Formula  Space group  System  Theory  Remark  Result
MnInF3  Ama2  (100) surface, 8.1 Å thick film  r2SCAN meta-GGA  not the ground state  CBM depth below vacuum 2.82 eV
PbBi2CdO6  R3  hydrogen on the oxygen site (site 1 of 2), 1 of 24 replaced  DFT (PBEsol)  doubtful  calculated widest band gap in the vicinity of the Fermi level 0.708 eV
BeCsCl3  C2/m  selenium on the chlorine site (3-fold site), 1 of 18 replaced  Hartree-Fock  -  M_tot per cell 1 μ_B; maximum spin magnetic moment on a single atom 0.586 μ_B
Ga11Ti5  P4mm  -  r2SCAN meta-GGA  -  formation energy from the elements -0.43 eV atom⁻¹
PtRaBr2Cl4  C2  -  DD-r²SCANH  -  calculated band gap 3.23 eV
NbWMo2  Immm  (100) surface, 11.1 Å film  optB88-vdW  -  average DOS within approximately ±0.2 eV of the Fermi level 0.916 states/eV per atom
Ga2In6Te5SeS2  Cm  -  rev-vdW-DF2  -  calculated density 5.287 g/cc; average nearest-neighbor distance ⟨d_NN⟩ 2.689 Å; unit-cell edge length a 34.02 Å; b-axis length 4.152 Å; unit cell dimension c 7.174 Å; β (conventional cell) 94.08 °
CuPd2Pt  Cmcm  (001) surface, 3.8 Å thick film  HSE06 hybrid DFT  -  calculated band gap 0.00 eV
MoZrSeTe3  P3m1  neutral antisite zirconium on the molybdenum sublattice, supercell size: 24 atoms  DFT-LDA  -  average DOS within approximately ±0.4 eV of the Fermi level 0.617 states/eV per atom
TiSe2  R-3m  two-dimensional (2D) nanosheet, 1L  N12  doubtful  work function Φ 5.08 eV
ZnPdLa2  P21/m  -  HSE06 hybrid DFT  -  average DOS within approximately ±0.4 eV of the Fermi level 0.722 states/eV per atom
orthorhombic antiperovskite Sr3SiO  -  -  DFT (PBEsol)  doubtful: the gap is so narrow that the bands may be inverted  electron band mass 0.12 m_0